DFT results

crystal & space group & functional & result \\
\hline
Sc2Zn16In & R3m & DFT-r2SCAN & average Bader charge of Sc 1.52 e; average Bader charge of Zn -0.18 e; average Bader charge of In -0.17 e \\
CsHgScI6 & C2 & r²SCAN+rVV10 & average Bader charge of Cs 0.84 e; average Bader charge of Hg 0.49 e; average Bader charge of Sc 1.81 e; average Bader charge of I -0.52 e \\
PdPt3Au & C2/m & DFT-r2SCAN & average Bader charge of Pd 0.14 e; average Bader charge of Pt -0.04 e; average Bader charge of Au 0.00 e \\
Y4Ga6Al7 & Im-3m & DFT-r2SCAN & average Bader charge of Y 1.48 e; average Bader charge of Ga -1.40 e; average Bader charge of Al 0.36 e \\
Ta2MnAl3 & R-3m & DFT-r2SCAN & average Bader charge of Ta 0.31 e; average Bader charge of Mn -3.14 e; average Bader charge of Al 0.84 e \\
Ba6Bi2PTe & P21/c & r²SCAN+rVV10 & average Bader charge of Ba 1.23 e; average Bader charge of Bi -1.94 e; average Bader charge of P -1.95 e; average Bader charge of Te -1.53 e \\
zinc blende chromium mononitride & - & DFT-r2SCAN & average Bader charge of Cr 1.49 e; average Bader charge of N -1.49 e \\
Sc6Rh2Zn & Immm & DFT-r2SCAN & average Bader charge of Sc 1.18 e; average Bader charge of Rh -2.45 e; average Bader charge of Zn -2.20 e \\
Sr2PdZnAl6 & R-3 & DFT-r2SCAN & average Bader charge of Sr 1.32 e; average Bader charge of Pd -3.32 e; average Bader charge of Zn -1.04 e; average Bader charge of Al 0.29 e \\
Pt5Zn2Si & Pbam & DFT-r2SCAN & average Bader charge of Pt -0.59 e; average Bader charge of Zn 0.76 e; average Bader charge of Si 1.46 e \\
Sc3Ga2Al4 & C2/m & DFT-r2SCAN & average Bader charge of Sc 1.36 e; average Bader charge of Ga -1.93 e; average Bader charge of Al -0.06 e \\
Zr2V3Si & P63/mmc & DFT-r2SCAN & average Bader charge of Zr 1.13 e; average Bader charge of V -0.19 e; average Bader charge of Si -1.68 e \\
Ca2Au3Al & Fmmm & DFT-r2SCAN & average Bader charge of Ca 1.44 e; average Bader charge of Au -1.40 e; average Bader charge of Al 1.32 e \\
Ba2Y(BO3)2Cl & P21/m & DFT-r2SCAN & average Bader charge of Ba 1.63 e; average Bader charge of Y 2.31 e; average Bader charge of B 2.40 e; average Bader charge of O -1.59 e; average Bader charge of Cl -0.83 e \\
SrSbO2Te & Cmcm & DFT-r2SCAN & average Bader charge of Sr 1.59 e; average Bader charge of Sb 1.84 e; average Bader charge of O -1.36 e; average Bader charge of Te -0.72 e \\
VMo2Si & P42/mmc & DFT-r2SCAN & average Bader charge of V 0.73 e; average Bader charge of Mo 0.05 e; average Bader charge of Si -0.83 e \\
LiTlCuF6 & C2/c & r²SCAN+U & average Bader charge of Li 0.92 e; average Bader charge of Tl 1.98 e; average Bader charge of Cu 1.47 e; average Bader charge of F -0.73 e \\
LuRhAl & Pnma & DFT-r2SCAN & average Bader charge of Lu 1.58 e; average Bader charge of Rh -2.88 e; average Bader charge of Al 1.31 e \\
TiRh3Zn2 & Cmmm & DFT-r2SCAN & average Bader charge of Ti 1.56 e; average Bader charge of Rh -0.77 e; average Bader charge of Zn 0.38 e \\
Ba2Ag15Sn2 & R-3m & DFT-r2SCAN & average Bader charge of Ba 1.30 e; average Bader charge of Ag -0.18 e; average Bader charge of Sn 0.07 e \\
KH2PO4 & I-42d & DFT-r2SCAN & average Bader charge of K 0.89 e; average Bader charge of H 0.66 e; average Bader charge of P 3.87 e; average Bader charge of O -1.52 e \\
Mg2Ga & P-62c & DFT-r2SCAN & average Bader charge of Mg 1.45 e; average Bader charge of Ga -2.90 e \\
C16H24Br4N2Zn & P1 & r²SCAN+rVV10 & average Bader charge of N -1.36 e; average Bader charge of H 0.11 e; average Bader charge of Zn 1.02 e; average Bader charge of C 0.11 e; average Bader charge of Br -0.65 e \\
LaPd3Ge & Cmcm & DFT-r2SCAN & average Bader charge of La 1.64 e; average Bader charge of Pd -0.58 e; average Bader charge of Ge 0.11 e \\
BaTa2Nb2O6 & P4/mmm & DFT-r2SCAN & average Bader charge of Ba 1.60 e; average Bader charge of Ta 1.99 e; average Bader charge of Nb 1.22 e; average Bader charge of O -1.34 e \\
BaSrCaMoO6 & F-43m & DFT-r2SCAN & average Bader charge of Ba 1.60 e; average Bader charge of Sr 1.67 e; average Bader charge of Ca 1.55 e; average Bader charge of Mo 2.90 e; average Bader charge of O -1.29 e \\
KNp3O9 & P1 & r²SCAN+U & average Bader charge of K 0.91 e; average Bader charge of Np 2.86 e; average Bader charge of O -1.05 e \\
SrRhPtSn2 & P4/nmm & DFT-r2SCAN & average Bader charge of Sr 1.44 e; average Bader charge of Rh -0.78 e; average Bader charge of Pt -1.47 e; average Bader charge of Sn 0.40 e \\
C16H19BrN2O & P-1 & r²SCAN+rVV10 & average Bader charge of C 0.20 e; average Bader charge of H 0.03 e; average Bader charge of O -1.23 e; average Bader charge of N -1.29 e; average Bader charge of Br -0.02 e \\
AsTe2 & P-3m1 & r²SCAN+rVV10 & average Bader charge of As 0.04 e; average Bader charge of Te -0.02 e \\
TbIr2B2 & Fddd & DFT-r2SCAN & average Bader charge of Tb 1.77 e; average Bader charge of Ir -0.97 e; average Bader charge of B 0.08 e \\
Ba2ScPd3Sb4 & P-4m2 & r²SCAN+rVV10 & average Bader charge of Ba 1.28 e; average Bader charge of Sc 1.51 e; average Bader charge of Pd -0.69 e; average Bader charge of Sb -0.50 e \\